Simulation summary

3C-silicon carbide (#216), substitutional Ir impurity at the Si site (Ir<sub>Si</sub>), μ<sub>tot</sub>(q = +1) = 0 μB, μ<sub>tot</sub>(q = 0) = 1 μB by r2SCAN (remark: such barriers missed their lab check, and real ones can be far lower) -> classical barrier to electron trapping by the defect in charge state +1, from configuration-coordinate curves 0.00 eV, Marcus activation energy for electron capture by the defect in charge state +1 0.00 eV, classical barrier for hole capture at charge state 0 (configuration-coordinate diagram) 1.66 eV, Marcus barrier height for hole trapping at the defect with charge 0 1.64 eV
beta-gallium oxide (#12), N–vacancy complex (N<sub>O</sub>–v<sub>O</sub>), O sites with 4 Ga ligands, mean bond length 2.01 Å, and 3 Ga ligands, mean bond length 1.87 Å, net spin moment 0 μB when the charge is +3 and 1 μB when it is +2 by DD-r²SCAN (remark: a lower electronic state was found; the pair isn't bound at some charges; from an extrapolated curve; such barriers missed their lab check, and real ones can be far lower) -> classical barrier to electron trapping by the defect in charge state +3, from configuration-coordinate curves 0.00 eV, Marcus activation energy for electron capture by the defect in charge state +3 0.05 eV
monoclinic hafnium oxide, Ba–H complex (Ba<sub>Hf</sub>–H<sub>i</sub>), μ<sub>tot</sub>(q = +1) = 0 μB, μ<sub>tot</sub>(q = 0) = 1 μB by r2SCAN (remark: one charge is never the lowest (negative U); the carrier changes its orbital on the way; the host also self-traps holes; from an extrapolated curve; such barriers missed their lab check, and real ones can be far lower) -> classical barrier for hole capture at charge state 0 (configuration-coordinate diagram) 0.63 eV, Marcus barrier height for hole trapping at the defect with charge 0 0.72 eV